{"formula": "ordered Na0.5Li0.5TaO3", "sg": "R3, no. 146", "case": "R3 ordering, 23% unlike pairs", "xc": "r2SCAN", "formation energy [eV atom⁻¹]": -2.70}
{"formula": "C6H4F8N2O6", "sg": "P-1, no. 2", "case": "(100)-plane biaxial strain: -0.8%", "xc": "HISS", "calculated band gap Eg [eV]": 7.31}
{"formula": "Co3Pd2Fe3", "sg": "P3m1, no. 156", "xc": "PBEsol", "net magnetic moment μ [Bohr magnetons per atom]": 1.67}
{"formula": "V2MoSe6", "sg": "P-1, no. 2", "case": "P-1-ordered", "xc": "HSE06+D3(BJ)", "calculated band gap Eg [eV]": 0.00}